DFT results

DFT-PBEsol predicts that NbTiSi4 (space group F222, orthorhombic) has a lattice parameter a of 4.783 Å, a lattice constant b of 8.256 Å, a unit cell dimension c of 8.567 Å, a theoretical density of 4.970 g/cm3, a mean distance to the closest neighbouring atom of 2.533 Å and a shortest center-to-vertex distance in the Nb coordination polyhedron of 2.572 Å.
DFT-PBEsol predicts that HfTaSnO6 (space group Imm2) has a volume of 10.7 A^3/atom.